DFT results

the ligand-exchange reaction Ir(acac)(CO)2 + BCl3 → IrCl(CO)2 + BCl2OC(CH3)(CHC(CH3)(O)) in the gas phase (acac: acetylacetonate) was studied in ωB97M-V//ωB97X-D3(BJ) (remark: not checked against measurements), where its Gibbs energy of reaction at 100 °C and 1 bar equals -17.4 kJ/mol, its Gibbs energy of reaction at 200 °C and 1 bar equals -19.3 kJ/mol, its Gibbs energy of reaction at 300 °C and 1 bar equals -21.1 kJ/mol and its Gibbs energy of reaction at 400 °C and 1 bar equals -23.0 kJ/mol.

Within ωB97M-V//ωB97X-D3(BJ), the gas-phase reaction HfCl4 + Si(OH)(OSiH3)3 → Hf(OH)Cl3 + SiCl(OSiH3)3 (second reactant: a molecular model of a lone silanol; surface modeled: silica) (remark: not checked against measurements) is found to have a Gibbs energy of reaction at 100 °C and 1 bar of 17.5 kJ/mol, a Gibbs energy of reaction at 200 °C and 1 bar of 16.3 kJ/mol, a Gibbs energy of reaction at 300 °C and 1 bar of 15.0 kJ/mol and a Gibbs energy of reaction at 400 °C and 1 bar of 13.6 kJ/mol.

Within ωB97M-V//ωB97X-D3(BJ), the gas-phase reaction SiCl(CH3)3 + Si(CH3)(OSiH3)3 → Si(CH3)4 + SiCl(OSiH3)3 (second reactant: a molecular model of a methyl; surface modeled: a low-k organosilicate) (remark: not checked against measurements) is found to have a Gibbs energy of reaction at 100 °C and 1 bar of 22.8 kJ/mol, a Gibbs energy of reaction at 200 °C and 1 bar of 23.5 kJ/mol, a Gibbs energy of reaction at 300 °C and 1 bar of 24.4 kJ/mol and a Gibbs energy of reaction at 400 °C and 1 bar of 25.3 kJ/mol.